Computed values

| Crystal | Symmetry | Method | Remark | Result |
|---|---|---|---|---|
| Co6InGe | P4/mmm | r2SCAN | - | enthalpy of formation 0.09 eV atom⁻¹ |
| cubic ZnSe (100)/tetragonal MgF2 (100) interface | - | r2SCAN+rVV10 | - | separation work 0.211 J m⁻²; shortest nearest-neighbor distance across the interface 2.32 angstrom; interface dipole 0.126 eV |
| tetragonal Mo2N (101) on top of rhombohedral YOF (0001) | - | r2SCAN+rVV10 with HSE06 band edges | this method failed a lab check: a barrier's change between two metals on one substrate | Schottky barrier to the conduction band 1.91 eV; Schottky barrier to the valence band 4.75 eV |
| monoclinic HfTe3 (001)/cubic TiN (100) interface | - | r2SCAN+rVV10 | - | separation work 1.16 J m⁻²; shortest nearest-neighbor distance across the interface 2.92 angstrom; ΔΦ (HfTe3 relative to TiN) 2.07 eV |
| CaCu6Ge2 (021) | Cmcm, no. 63 | r2SCAN | - | work function 3.92 eV |
| AgCuGa2Se4 | I-4, no. 82 | r2SCAN | - | atomic volume 23.3 Å³ per atom |
| tetragonal ZnF2 (101)/TiO2 (101) [P4_2/mnm], fit 2 | - | r2SCAN+rVV10 with HSE06 band edges | - | band offset VBM(ZnF2) − VBM(TiO2) -1.54 eV; band offset CBM(ZnF2) − CBM(TiO2) 1.23 eV |
| orthorhombic Zr3AlN (001)/fcc Cu (111) interface | - | r2SCAN+rVV10 | - | separation work 3.19 J m⁻²; shortest nearest-neighbor distance across the interface 2.39 angstrom; ΔΦ (Zr3AlN relative to Cu) -0.995 eV |
| 2L-NiTe | - | r2SCAN+rVV10 | this method failed a lab check: work of separation | interfacial work of separation 0.603 J m⁻² |
| Ti5Nb2 | C2/c, no. 15 | r2SCAN | the magnetic order is undecided | magnetic moment per atom 0.00 μB/atom |
| 2D heterostructure InSe/PtS2 | - | r2SCAN+rVV10 with HSE06 band edges | this method failed a lab check: barrier for holes | band offset VBM(PtS2) − VBM(InSe) -0.409 eV |
| rock-salt NiO (100)/cubic Ge (100) | - | r2SCAN+rVV10 with HSE06 band edges | - | band offset VBM(NiO) − VBM(Ge) -1.65 eV; band offset CBM(NiO) − CBM(Ge) 2.31 eV |
| Pm-3m Ti3AlC(110) on Pnnm RuAs2(010) | - | r2SCAN+rVV10 | - | shortest nearest-neighbor distance across the interface 2.39 angstrom; interface dipole -1.34 eV |
| I4/mcm Ta2Ni(110) on P63/mmc Na3P(10-10) | - | r2SCAN+rVV10 with HSE06 band edges | this method failed a lab check: a barrier's change between two metals on one substrate | Schottky barrier to the conduction band -0.472 eV; Schottky barrier to the valence band 1.63 eV |
| rhombohedral Pt3Te4 (0001)/cubic Rb2PbCl6 (111) interface | - | r2SCAN+rVV10 | this method failed a lab check: work of separation | separation work 0.319 J m⁻² |
| Fe (110)/BaO-terminated BaZrO3 (001) interface | - | r2SCAN+rVV10 with HSE06 band edges | - | Schottky barrier to the conduction band 0.984 eV |